Computed values

* B2 nickel monoaluminide, (111) biaxial strain, ε_∥ = +1.5%, ε_⊥ = 0: DFT-LDA electronic density of states near the Fermi level (within about 0.2 eV) 0.407 states/eV per atom, Fermi velocity averaged over the Fermi surface 7.101 10⁵ m/s, E_strained − E_unstrained 7.359 meV atom⁻¹, mean in-plane stress σ_∥ (positive = tensile) 6.548 GPa
* CaCdSn (space group P-62m): revPBE electronic density of states near the Fermi level (within about 0.2 eV) 0.118 states/eV per atom
* cupric oxide (space group P4_2/mmc), +2.4% strain along the [001] axis, no transverse cell relaxation: GGA-PBEsol electronic density of states near the Fermi level (within about 0.2 eV) 0.566 states/eV per atom, Fermi velocity averaged over the Fermi surface 2.935 10⁵ m/s
* CaMnZn (space group P4/nmm): GGA-PBEsol electronic density of states near the Fermi level (within about 0.2 eV) 0.764 states/eV per atom, spin polarization around the Fermi energy -46.84 %, largest single-site spin moment (m_max) 3.077 μ_B
* B1 germanium carbide: GGA-PBEsol electronic density of states near the Fermi level (within about 0.2 eV) 0.420 states/eV per atom, Fermi velocity averaged over the Fermi surface 6.988 10⁵ m/s, energy relative to the P63mc phase 756.6 meV atom⁻¹
* S6SnSrTi2 (space group P4/mmm), P = 6 GPa: GGA-PBEsol electronic density of states near the Fermi level (within about 0.2 eV) 0.282 states/eV per atom
* Ir4ZrGa3 (space group Im-3m), on the lattice of Ir4AlGa3: GGA-PBE electronic density of states near the Fermi level (within about 0.2 eV) 0.597 states/eV per atom
* Si4Ti3Zr (space group Pm), +2.4% (100) biaxial strain: r²SCAN+SOC electronic density of states near the Fermi level (within about 0.2 eV) 0.287 states/eV per atom